Simulation summary

crystal, symmetry, method, r2SCAN Eg w/ SOC [eV], measured
PtSe4Ti, P2/m, r2SCAN+SOC, 0.00, -
C14H10O4Sn, P-1, r2SCAN+SOC, 2.36, -
BaCa6O17P4, R-3m, r2SCAN+SOC, 4.99, -
C2CaO6Zn, R-3, r2SCAN+SOC, 4.80, -
RbLiTeO3·2H2O, P1, r2SCAN+SOC, 4.34, -
Ba2PbS4Sr, Imma, r2SCAN+SOC, 2.43, -
La2HTe2F, P-6m2, r2SCAN+SOC, 1.60, -
3R-Se2W, -, r2SCAN+SOC, 1.03, "Se2W (phase not stated): band gap = 1.2 eV (multilayer, approximate)"
RhSnV, F-43m, r2SCAN+SOC, 0.57, -
Na2Zr(OH)6, P-3, r2SCAN+SOC, 5.68, -
GaO12P4Rb, C2/m, r2SCAN+SOC, 5.71, -
K2Se5, C2/m, r2SCAN+SOC, 0.90, -